DFT results

According to SevenNet-0 (machine-learned potential), NiCoHfY (Pmc2_1, No. 26) has a frequency of the lowest Γ-point optical mode (negative values denote imaginary frequencies) of 71.72 cm-1.
At the GGA-PBE level, VO2 (I4/m) (remark: doubtful: the average over energy may be far from the value at the Fermi level itself, and can even change the other way) shows a N(E) within ~0.4 eV of E_F of 0.484 states/eV per atom and a spin polarization ratio near the Fermi energy of 92.79 %.
At the SevenNet-0 (machine-learned potential) level, Fe3Mo3ZrSi6 (Cmm2, No. 35) (P = 10 GPa) (remark: not the ground state) shows a volume per atom of 13.4 Å3/atom.
At the GGA-PBE level, GeSi2O6 (C222, No. 21) (+1.6% biaxial strain parallel to (001), zero out-of-plane strain) shows a calculated energy gap of 4.49 eV.